Simulation summary

Task: estimate the PBEsol result for CaAg2Ga (space group R-3m).
Answer: elastic Debye temperature 230.0 K

Task: estimate the r2SCAN result for Bi3Sb2S (space group C2/m).
Answer: elastic Debye temperature 151.1 K

Task: estimate the PBEsol result for monoclinic lanthanum ruthenium telluride (La3RuTe) (space group C2/m).
Answer: elastic Debye temperature 191.6 K

Q: What does PBEsol give for triclinic barium iridium oxide (BaIrO5) (space group P-1)?
A: The elastic Debye temperature is 272.9 K.

Task: estimate the PBEsol result for rhombohedral intermetallic CaRuGa2 (space group R-3m).
Answer: elastic Debye temperature 291.6 K

Q: What does LDA give for tetragonal cesium zinc tin selenide (Cs2ZnSnSe4) (space group I-42m)?
A: The elastic Debye temperature is 173.2 K.

Task: estimate the PBEsol result for Sc3CuAg2Se6 (space group P-31m).
Answer: elastic Debye temperature 256.4 K

Q: What does r2SCAN give for orthorhombic titanium niobium silicide (TiNb2Si6) (space group C222)?
A: The elastic Debye temperature is 712.5 K.

Task: estimate the PBEsol result for tetragonal cadmium indium tin phosphide (CdIn2SnP4) (space group I-42m).
Answer: elastic Debye temperature 288.8 K

Q: What does PBEsol give for tetragonal intermetallic Mo2RuCu (space group P4mm)?
A: The elastic Debye temperature is 340.8 K.

Q: What does PBEsol give for tetragonal intermetallic PdAgZn2 (space group P4/mmm)?
A: The elastic Debye temperature is 248.8 K.

Task: estimate the r2SCAN result for Ru3Pt2Ni (space group Cm).
Answer: elastic Debye temperature 383.0 K

Task: estimate the r2SCAN result for monoclinic intermetallic Sr3Au2Sn4 (space group C2/m).
Answer: elastic Debye temperature 206.0 K

Q: What does MACE-MPA-0 (machine-learned potential) give for rhombohedral barium strontium lutetium oxide (Ba2SrLu4O9) (space group R3)?
A: The elastic Debye temperature is 354.1 K.

Task: estimate the PBEsol result for orthorhombic Al3N2As (space group Cmc2_1).
Answer: elastic Debye temperature 615.4 K

Task: estimate the PBEsol result for monoclinic niobium vanadium boride (Nb2V2B3) (space group C2/m).
Answer: elastic Debye temperature 631.9 K